First-principles data

simple cubic barium bismuth oxide
functional: r2SCAN
width of the clear window above the lowest plasmon: 0.93 eV
width of the hyperbolic range of photon energy: 0.00 eV
chroma C*: 27
lightness L*: 25
redness a*: -5
yellowness b*: -26

ordered K0.5Na0.5Cl [Imma]
functional: r2SCAN+rVV10
remark: without LO-TO splitting
highest zone-center phonon: 215 cm-1